Computed values

Within MACE-MPA-0 (machine-learned potential), La2FeCoO6 (P-1) (+4.5% uniaxial strain along [100]) is found to have a volume of 12.4 Å³ per atom. GeBiInS$_{4}$ (I-4m2) was studied in DFT-PBEsol, where its volume equals 22.7 Å³ per atom.